First-principles data

formula & symmetry & method & intrinsic resistivity at 300 K [micro-ohm cm] \\
\hline
Hf1 In1 N1 Sc1 & P-6m2 & r2SCAN & 13.7 \\
Ge1 Li1 Ni1 & P4/nmm & r2SCAN & 19.6 \\
C1 Si2 Ti6 & P-62m & PBEsol & 19.0 \\
I1 La2 Ni2 & C2 & r2SCAN & 167.2 \\
Be1 Nb1 Te1 & Cmcm & r2SCAN & 60.8 \\
Cu2 Pd1 Te3 & P6$_3$/mmc & r2SCAN & 60.8 \\
NaCl-type dysprosium monoantimonide & - & r2SCAN & 22.0 \\
O1 Zr2 & Pnnm & r2SCAN & 35.0 \\
Be1 Ni1 Si1 & Pnma & r2SCAN & 16.1 \\
ScHfB4 & Pmma & PBEsol & 9.4 \\
Mg3Zr4N7 & R3 & r2SCAN & 41.5 \\
Mo1 Tc2 Ti1 & Fm-3m & r2SCAN & 10.8 \\
MgCoB4 & Cmmm & PBEsol & 18.8 \\
Ni3ZnN & Pm-3m & r2SCAN & 58.8 \\
Ti2NbB6 & R-3m & r2SCAN & 5.8 \\
O8 Pb1 Pt4 Rh3 & R-3m & r2SCAN & 67.0 \\
Ge1 Hf1 Ir4 Sb3 Ti3 & R3m & r2SCAN & 178.9 \\
TiNb2 & P-3m1 & r2SCAN & 53.4 \\
ordered Cu$_2$Te$_{2.5}$Se$_{0.5}$ & Pmmn & r2SCAN & 79.7 \\
CsCo2As2 & I4/mmm & r2SCAN & 21.9 \\
Ti3BeB5 & R32 & r2SCAN & 6.8 \\
Na3MgP & P4/nmm & PBEsol & 14.6 \\
Ge1 In3 O6 & Cmc2$_1$ & PBEsol & 25.0 \\
TbCoC2 & Amm2 & r2SCAN & 55.2 \\